DFT results

r2SCAN on an unrelaxed geometry taken from a crystal predicts that gaseous V2(OiPr)8 (from the crystal with space group P-1, 1 formula unit per primitive cell) has an energy of the broken-symmetry S = 0 state relative to the S = 1 state of 1.0 kJ/mol, an energy of the S = 0 state relative to the S = 1 state of 125 kJ/mol, an energy of the S = 2 state relative to the S = 1 state of 318 kJ/mol and an energy of the S = 3 state relative to the S = 1 state of 652 kJ/mol.